Computed values

With LDA, we obtain for the (010) surface of RbBr2Cl [Cm] (12.8 Å film) an electron affinity of 4.56 eV.
Calculations on a 2D sheet of CoC₄N₂H₄Cl₂ with HISS yield an electron affinity of 3.70 eV.
Calculations on the (100) Zn₂MgSSe₂ surface [I4̄m2, #119] (9.9 Å film) with PBEsol yield an electron affinity of 3.77 eV.
Calculations on the (010) ordered Mg₀.₅Cd₀.₅S surface [Pmc2₁, #26] (14.1 Å film) with LDA yield an electron affinity of 4.49 eV.
Calculations on a 2D sheet of WMo₂S₆ (tungsten molybdenum sulfide) with GAM yield an electron affinity of 4.14 eV.
With r2SCAN, we obtain for a (100) slab of CsAg₃Se₂ (cesium silver selenide) [C2/m, #12] (15.2 Å film) an electron affinity of 3.45 eV.
With HISS, we obtain for the (010) ordered PbS₀.₂Se₀.₆Te₀.₂ surface [Cm, #8] (6.5 Å film) an electron affinity of 3.80 eV.
With r2SCAN, we obtain for a (110) slab of CsLiPbSe₂ (cesium lithium lead selenide) [C2/m, #12] (8.6 Å film) an electron affinity of 1.65 eV.
With PBEsol, we obtain for the (001) surface of Ge2Si3 [C2/c] (15.5 Å film, hydrogen-capped) an electron affinity of 3.75 eV.
With HSE06, we obtain for a (100) slab of SrS₃ (strontium sulfide) [P4̄2₁m, #113] (6.7 Å film) an electron affinity of 3.47 eV.
Calculations on the (010) Bi₂AgSe₃Cl surface [P2₁/m, #11] (4.1 Å film) with r2SCAN yield an electron affinity of 3.91 eV.
Calculations on the (112̄0) AuCa₂O₂Br surface [R3̄m, #166] (3.8 Å film) with MGGAC yield an electron affinity of 1.31 eV.
With r2SCAN, we obtain for a (100) slab of BiGaO₃ (bismuth gallium oxide) [Pnma, #62] (8.4 Å film) an electron affinity of 3.01 eV.
Calculations on the (001) cotunnite PbCl₂ surface (19.9 Å film) with LDA yield an electron affinity of 4.31 eV.
With r2SCAN, we obtain for a 2D sheet of ordered In₀.₅Ga₀.₅Se [Pmm2, #25] (2 layers) an electron affinity of 4.14 eV.
With HSE06, we obtain for a (100) slab of Cs₂UO₄ (cesium uranium oxide) [I4/mmm, #139] (6.6 Å film) an electron affinity of 1.46 eV.
With HISS, we obtain for a (100) slab of Rb₂NiCl₅ (rubidium nickel chloride) [I4mm, #107] (17.6 Å film) an electron affinity of 6.09 eV.
With HSE06, we obtain for the (100) surface of SrCu2SiS4 [I-42m] (6.1 Å film) an electron affinity of 3.17 eV.
With PBEsol, we obtain for the (100) surface of BaI4 [P-1] (11.5 Å film) an electron affinity of 4.33 eV.
With MS1, we obtain for a 2D sheet of SiTe [C2, #5] (2 layers) an electron affinity of 3.40 eV.
Calculations on a (100) slab of BaMgS₂ (barium magnesium sulfide) [Pnma, #62] (10.7 Å film) with HSE06 yield an electron affinity of 3.24 eV.
Calculations on a 2D sheet of Zr₃S₅Te [P31m, #157] (2 layers) with HSE06+D3 yield an electron affinity of 4.98 eV.
With r2SCAN+D3(BJ)-ATM, we obtain for the (010) Sr₂SiO₄ surface [Fddd, #70] (7.6 Å film) an electron affinity of 2.40 eV.
With GAM, we obtain for the (100) surface of Ag2CuSnSe4 [I-4] (11.7 Å film) an electron affinity of 4.95 eV.
Calculations on a 2D sheet of PtSSe [C2/m, #12] (2 layers) with BEEF-vdW yield an electron affinity of 4.88 eV.
Calculations on a (100) slab of Cs₂PtH₄ (cesium platinum hydride) [P4₂/mnm, #136] (15.2 Å film) with r2SCAN yield an electron affinity of 1.03 eV.
Calculations on a thin (110)-oriented layer of TiNiGe (titanium nickel germanide) (about 8 Å thick (on the ordered crystal's own axes), with Si for the outermost Ge) with optB88-vdW yield an electron affinity of 3.78 eV.
Calculations on a (100) slab of BeAg₂SnTe₄ (beryllium silver tin telluride) [I4̄2m, #121] (6.1 Å film) with r2SCAN yield an electron affinity of 4.65 eV.
Calculations on a 2D sheet of ordered Hf₀.₅Zr₀.₅SSe [C2/m, #12] (3 layers) with optB88-vdW yield an electron affinity of 5.43 eV.
Calculations on the (010) ordered GaP₀.₄As₀.₂Sb₀.₄ surface [Imm2, #44] (8.1 Å film) with r2SCAN yield an electron affinity of 4.04 eV.
With r2SCAN+D3(BJ), we obtain for a 2D sheet of SnHgSe₂ (tin mercury selenide) [R3m, #160] (1 layer) (remark: doubtful) an electron affinity of 4.32 eV.
Calculations on a 2D sheet of Si₂Te₂I [P1̄, #2] (2 layers) with HSE06+D3 yield an electron affinity of 3.23 eV.